DFT results

Calculations on a C atom (in C8H13Pt; bonded to 3 H and Pt) of reacted Pt(MeCp)Me3 (split into C8H13Pt (on Ta) and CH3 (on Ta)) on bare Ta(110) (coverage 0.81 per nm²) with r²SCAN ΔSCF on r²SCAN+rVV10 geometries (remark: its lab check passed, but had no case like this; other products may be lower) yield a binding energy of the C 1s photoemission line (zero at the Fermi level, calibrated using one measured line) of 283.27 eV.
Calculations on a C atom (bonded to 3 H and N; one of 6 alike) of intact adsorbed HfCp(NMe2)3 on bare hexagonal La2O3(0001) (coverage 0.83 per nm²) with r²SCAN ΔSCF on r²SCAN+rVV10 geometries (remark: its lab check passed, but had no case like this; a little less sure, as it converged slowly) yield a C 1s core-level binding energy (CLBE, from the surface's pre-adsorption vacuum level, aligned to one measured peak) of 290.15 eV.
Calculations on a C atom (in C9H17N2O3Zr; bonded to H, O and 2 C; one of 2 alike) of the adsorbed product of the step O-Zr(C5H5)(NMe2)2* + O3 → O-Zr(NMe2)2(C5H5O3)* (earlier: ZrCp(NMe2)3 binds at O-H and loses NMe2 as HNMe2) on (101) surface of α-cristobalite SiO2 with a single-silanol density of 4.9 nm⁻² (coverage 0.61 per nm²) with HSE06 ΔSCF on r²SCAN+rVV10 geometries (remark: its lab check passed, but had no case like this; the product may have lower forms) yield a C 1s core-level binding energy (CLBE, from the surface's pre-adsorption vacuum level, aligned to one measured peak) of 292.60 eV.
With HSE06 ΔSCF on r²SCAN+rVV10 geometries, we obtain for a C atom (bonded to 3 H and C) of intact adsorbed EtNH2 on adsorbate-free Si(100) with buckled Si-Si dimers in a p(2×2) arrangement (coverage 0.85 per nm²) a C 1s core-level binding energy (CLBE, from the surface's pre-adsorption vacuum level, aligned to one measured peak) of 290.86 eV.